PtCoO2 delafossite, Te_Co defect, sublattice concentration 1/7 by rev-vdW-DF2 -> N(E) within ~0.4 eV of EF 0.497 states/eV per atom
AgAl in I4mm, tetragonal, V_Ag (q = 0) defect (site 2 of 4), 24 atoms per supercell by LDA -> N(E) within ~0.4 eV of EF 0.365 states/eV per atom